- TlNiP3O9 (R3): r2SCAN+U n-type DOS effective mass 10 mₑ, conduction band effective density of states N_c at 300 K 8.4e+20 per cm³, energy separation to the next conduction band of the same spin 0.00 eV, opposite-spin CB edge relative to the overall CB minimum 0.75 eV, effective mass (holes) 6.7 mₑ, hole density-of-states effective mass 11 mₑ
- Ba2LaFeO6 (Fm-3m): r2SCAN+U Pugh ratio (K/G) 2.21, longitudinal speed of sound 5.76 km s⁻¹, shear wave velocity 3.06 km s⁻¹, average speed of sound 3.42 km s⁻¹, θ_D 414 K, minimal lattice thermal conductivity (k_min) 1.1 W/m·K
- Zr₅Sc₃N₈ (#166): r2SCAN interband contribution to ε_2 at 0.5 eV 28, interband contribution to ε_2 at 0.75 eV 15, interband contribution to ε_2 at 1 eV 5.4, interband contribution to ε_2 at 1.25 eV 2.7, interband contribution to ε_2 at 1.5 eV 1.5, interband contribution to ε_2 at 2 eV 0.58
- RhCoTi₂ (#123): r2SCAN interband contribution to ε_2 at 3 eV 22, interband contribution to ε_2 at 5 eV 12